{"formula": "EuCO3", "sg": "R3m", "xc": "r2SCAN+U, with Eu²⁺ and U = 5 eV", "lowest-lying empty 4f level position calculated with r2SCAN + Hubbard U [eV]": 12.7, "uppermost filled 4f level position calculated with r2SCAN + Hubbard U [eV]": 1.9}